First-principles data

| compound | symmetry | case | theory | remark | result |
|---|---|---|---|---|---|
| β-gallium(III) oxide | - | Cr(Ga), charge +2, spin 1/2, on the Ga site with 4 O at a mean 1.84 Å, about Cs symmetry, nucleus: O with 1 Cr at 1.69 Å and 1 Ga at 2.14 Å, 1.69 Å from the atom with the most spin | r2SCAN on HSE06 geometries | - | net spin on the atom (in its Voronoi cell) -0.008 electrons |
| one Re atom on free-standing pristine monolayer 1H-WSe2 | - | - | r2SCAN+rVV10 | this method missed its lab check; a second code binds it more weakly; a lower state that displaces an atom of the sheet isn't counted | binding energy (at its deepest site, against the free atom, positive if bound) 1.98 eV |
| Os (osmium) | P6_3/mmc | free-standing 0.95 nm diameter [10-10] nanowire, 24 atoms per repeat, 300 K, current along the wire | RPBE on rescaled r2SCAN geometries | not checked against measurements; functionals differ widely on its moments | ballistic conductance 5.95 G₀; ballistic conductance per cross-sectional area 0.638 ×10¹⁵ S/m²; ratio to the bulk's ballistic conductance per area 0.571; ratio to the bulk's conductivity (at the same constant relaxation time) 0.191; share of the ballistic conductance in the majority spin channel 50 % |
| Ge(100)-(2×1) with 0.5 ML OH and 0.5 ML H (one of each on every dimer, OH all on one side of the row) | - | band of the skeletal bend at Mo bonded to Cl and three O (the higher in wavenumber of 2 such; one mode per cell) at the reacting site after the step O-H* + MoO2Cl2 → O-MoO2Cl* + HCl, 1.3 nm² cell | r2SCAN+rVV10 | the product may have lower forms | share of the named motion in the band 76 % |